Calculated properties

Crystal	System	Functional	Remark	Result
amorphous InGaZnO_x (In/Ga/Zn molar ratio 1/4/1)	Ga atom (bonded to 4 O; 3.88 Å from the defect) at an O vacancy holding one H (charge -1; as H on metal; the missing O was bonded to 1 In and 2 Ga; nearest metals In at 1.7 Å, Ga at 1.9 Å, Ga at 1.9 Å, Ga at 3.2 Å and Ga at 3.6 Å)	LAK on r2SCAN geometries	such values missed their lab check; a learned potential made the glass; metals trap two of the electrons, and in HSE06 such forms are almost never as stable as charge +1	quadrupole coupling C_Q of ⁷¹Ga -21.9 MHz
amorphous Ga-Zn oxide (Ga:Zn = 1:1)	Ga atom (bonded to 5 O; 3.95 Å from the defect) at an O vacancy holding one H (charge +1; as H on metal; the missing O was bonded to 1 Ga and 3 Zn; nearest metals Zn at 2.0 Å, Zn at 2.0 Å, Ga at 2.1 Å, Zn at 2.1 Å and Ga at 3.2 Å)	DFT (r2SCAN)	such values missed their lab check; a learned potential made the glass	quadrupole coupling C_Q of ⁷¹Ga 11.4 MHz; field-gradient asymmetry η 0.62
amorphous Ga-Zn oxide (Ga:Zn = 5:1)	Ga atom (bonded to 5 O at 1.85 to 2.07 Å) (the higher in coupling of 2 such), defect-free, quenched sample 6	HSE06 on r2SCAN geometries	such values missed their lab check; a learned potential made the glass; the sign means little, as η is near 1	quadrupole coupling C_Q of ⁷¹Ga 8.0 MHz
amorphous Ga₂O₃ (a-Ga₂O₃)	Ga atom (bonded to 4 O at 1.82 to 1.89 Å) (the highest in coupling of 4 such), defect-free, quenched sample 8	HSE06 on r2SCAN geometries	such values missed their lab check; a learned potential made the glass	quadrupole coupling C_Q of ⁷¹Ga 19.3 MHz
amorphous Ga-Zn mixed oxide with a molar Ga-to-Zn ratio of 2:1	Ga atom (bonded to 4 O at 1.85 to 1.89 Å), defect-free, quenched sample 6	HSE06 on r2SCAN geometries	such values missed their lab check; a learned potential made the glass	quadrupole coupling C_Q of ⁷¹Ga 13.0 MHz
amorphous InGaZnO_x (In/Ga/Zn molar ratio 3/1/1)	Ga atom (with a share of the trapped electrons; neighbours O at 1.88, 1.89 and 2.01 Å; nearest metal In at 2.80 Å; 1.45 Å from the defect) at an O vacancy (charge 0; the missing O was bonded to 2 In, 1 Ga and 1 Zn; nearest metals Ga at 1.4 Å, In at 2.0 Å, In at 2.2 Å, Zn at 2.6 Å and Ga at 3.2 Å)	LAK on r2SCAN geometries	such values missed their lab check; a learned potential made the glass; it may ionize in a larger cell	quadrupole coupling C_Q of ⁷¹Ga 23.0 MHz; field-gradient asymmetry η 0.86
amorphous Ga-Zn oxide (Ga:Zn = 1:5)	Ga atom (bonded to 4 O; 3.95 Å from the defect) at an O vacancy (charge 0; the missing O was bonded to 1 Ga and 3 Zn; nearest metals Ga at 1.4 Å, Zn at 1.7 Å, Zn at 2.0 Å, Zn at 2.3 Å and Zn at 3.4 Å)	DFT (r2SCAN)	such values missed their lab check; a learned potential made the glass	quadrupole coupling C_Q of ⁷¹Ga 15.0 MHz; field-gradient asymmetry η 0.56
amorphous In-Ga mixed oxide with a molar In-to-Ga ratio of 1:2	Ga atom (bonded to 4 O; 3.84 Å from the defect) at an O vacancy holding two H (charge +2; as one H on metal and a hydroxyl; the missing O was bonded to 2 Ga; nearest metals Ga at 1.8 Å, Ga at 2.0 Å, Ga at 2.7 Å, In at 3.3 Å and In at 3.5 Å)	DFT (r2SCAN)	such values missed their lab check; a learned potential made the glass	quadrupole coupling C_Q of ⁷¹Ga 19.7 MHz; field-gradient asymmetry η 0.36
amorphous In-Ga oxide (In:Ga = 1:5)	Ga atom (bonded to 4 O; 2.93 Å from the defect) at interstitial H (charge +1; as a hydroxyl; nearest metals Ga at 2.5 Å, In at 2.6 Å, Ga at 2.6 Å, In at 2.6 Å and Ga at 2.7 Å)	DFT (r2SCAN)	such values missed their lab check; a learned potential made the glass	quadrupole coupling C_Q of ⁷¹Ga 22.0 MHz; field-gradient asymmetry η 0.51
amorphous InGaZnO_x (In/Ga/Zn molar ratio 1/3/2)	Ga atom (bonded to 5 O at 1.81 to 2.35 Å), defect-free, quenched sample 6	DFT (r2SCAN)	such values missed their lab check; a learned potential made the glass; the sign means little, as η is near 1	quadrupole coupling C_Q of ⁷¹Ga -19.2 MHz; field-gradient asymmetry η 0.96
amorphous InGaZnO_x (In/Ga/Zn molar ratio 2/3/1)	Ga atom (with a share of the trapped electrons; neighbours O at 1.88, 1.88 and 1.91 Å; nearest metal In at 2.58 Å; 3.11 Å from the defect) at an O vacancy holding one H (charge -1; as H on metal; the missing O was bonded to 3 In; nearest metals In at 1.8 Å, In at 2.3 Å, In at 2.5 Å, Zn at 2.9 Å and Ga at 3.0 Å)	DFT (r2SCAN)	such values missed their lab check; a learned potential made the glass; metals trap two of the electrons, and in HSE06 such forms are almost never as stable as charge +1	quadrupole coupling C_Q of ⁷¹Ga -9.2 MHz; field-gradient asymmetry η 0.86
amorphous InGaZnO_x (In/Ga/Zn molar ratio 2/1/2)	Ga atom (bonded to 5 O; 3.99 Å from the defect) at interstitial H (charge +1; as a hydroxyl; nearest metals Zn at 2.4 Å, Zn at 2.4 Å, In at 2.5 Å, In at 2.6 Å and Ga at 2.7 Å)	LAK on r2SCAN geometries	such values missed their lab check; a learned potential made the glass; the sign means little, as η is near 1	quadrupole coupling C_Q of ⁷¹Ga -22.3 MHz
amorphous In-Ga oxide (In:Ga = 1:1)	Ga atom (bonded to 4 O; 3.04 Å from the defect) at an O vacancy (charge +2; the missing O was bonded to 2 In and 1 Ga; nearest metals In at 2.1 Å, In at 2.7 Å, Ga at 3.0 Å, Ga at 3.0 Å and Ga at 3.2 Å)	LAK on r2SCAN geometries	such values missed their lab check; a learned potential made the glass; includes a lasting rearrangement of the glass	quadrupole coupling C_Q of ⁷¹Ga -14.9 MHz
amorphous In-Ga mixed oxide with a molar In-to-Ga ratio of 2:1	Ga atom (bonded to 4 O; 3.98 Å from the defect) at an O vacancy (charge +2; the missing O was bonded to 4 In; nearest metals In at 2.3 Å, In at 2.3 Å, In at 2.5 Å, In at 2.7 Å and Ga at 3.8 Å)	LAK on r2SCAN geometries	such values missed their lab check; a learned potential made the glass	quadrupole coupling C_Q of ⁷¹Ga -15.5 MHz
amorphous Ga-Zn mixed oxide with a molar Ga-to-Zn ratio of 1:2	Ga atom (bonded to 4 O; 3.05 Å from the defect) at an O vacancy (charge +2; the missing O was bonded to 1 Ga and 3 Zn; nearest metals Zn at 2.5 Å, Zn at 2.7 Å, Zn at 2.8 Å, Zn at 2.9 Å and Ga at 3.0 Å)	HSE06 on r2SCAN geometries	such values missed their lab check; a learned potential made the glass; includes a lasting rearrangement of the glass	quadrupole coupling C_Q of ⁷¹Ga 18.7 MHz
amorphous InGaZnO_x (In/Ga/Zn molar ratio 1/2/1)	Ga atom (bonded to 5 O; to 6 O without the defect; 2.36 Å from the defect) at an O vacancy holding two H (charge +2; as one H on metal and a hydroxyl; the missing O was bonded to 2 Ga and 1 Zn; nearest metals Ga at 1.7 Å, Zn at 2.1 Å, Ga at 2.9 Å, Ga at 3.1 Å and Zn at 3.3 Å)	DFT (r2SCAN)	such values missed their lab check; a learned potential made the glass; includes a lasting rearrangement of the glass	quadrupole coupling C_Q of ⁷¹Ga 8.3 MHz; field-gradient asymmetry η 0.43